* orthorhombic calcium metaplumbate (CaPbO₃) [No. 46]: r2SCAN meta-GGA volume per atom 13.9 Å^3/atom
* orthorhombic LuAgCdSe₃ [No. 44]: HSE06 hybrid DFT computed smallest direct gap 1.61 eV
* rhombohedral NaBiNb₂S₄ [No. 166]: DFT-LDA mass density 6.01 g/cc, density of states at the Fermi level 0.10 per eV per atom
* Sr(SCN)2 [P-4m2]: HSE06, on the structure from r2SCAN ion-clamped dielectric constant from the HSE06 hybrid functional 3.01
* tetragonal BaPdH₂ [No. 123]: r2SCAN meta-GGA E_form -0.56 eV/atom
* α-tin(II) sulfide: derived from G₀W₀@r2SCAN computed absolute difference between the G0W0 band gap and 2.3 eV 1.03 eV
* NaBaSi2O6 [Fm-3m]: r2SCAN, harmonic r2SCAN frequency of the lowest optical mode at Γ (negative values denote imaginary frequencies) 182 cm-1, r2SCAN maximum zone-center phonon frequency without the nonanalytic correction 770 cm-1, lowest cell-doubling phonon frequency (r2SCAN, negative if imaginary) 117 cm-1, most negative vibrational frequency with the r2SCAN meta-GGA (0 if all frequencies are real) 0 cm-1, max. phonon freq. (r2SCAN) 770 cm-1, r2SCAN phonon frequency averaged over all modes 350 cm-1
* cubic CsRbAu₂ [No. 225], carriers: holes: a model fitted to full electron-phonon transport (PBEsol, on bands fitted to HSE06's, with spin-orbit coupling) peak directionally averaged thermoelectric power factor for holes, predicted by a model fit to full matrix elements 3.9 μW/(cm K²)
* monoclinic LiCaGaN₂ [No. 14]: r2SCAN meta-GGA E_form -0.87 eV/atom
* hexagonal SrPdP [No. 194]: GGA-PBEsol clean-limit coherence length 561 nm, twice the first moment of the Eliashberg function α²F(ω) 156 meV², superconducting gap anisotropy on the Fermi surface 66 %, clean-limit London penetration depth 50 nm, logarithmically averaged phonon energy ħω_log 14.3 meV
* Y3Hg5 [P-62m]: r2SCAN+rVV10 mass density 10.75 g/cc, energy above the lowest-energy combination of other phases 45 meV per atom, cohesive energy (E_coh) 2.60 eV/atom, density of states at the Fermi level 0.62 per eV per atom
* orthorhombic PdAsH [No. 74]: r2SCAN meta-GGA volume per atom 13.1 Å^3/atom